First-principles data

Measurements on C (phase not stated) find a density of 3.5 g/cm³ (293 K, higher of two allotrope values). According to r2SCAN, ST12 carbon has a D<sub>calc</sub> of 3.547 g/cm^3, a mean nearest-neighbour distance of 1.571 Å, an a of 3.799 Å, a c of 4.676 Å and a shortest C–X distance (X any atom) of 1.571 Å.

At the PBE level, ZrSn3S7Te (R3m) shows a D<sub>calc</sub> of 4.296 g/cm^3, a mean nearest-neighbour distance of 2.629 Å, an a of 7.681 Å, a c of 18.14 Å and an average of the 6 shortest interatomic distances from the Zr site of 2.599 Å.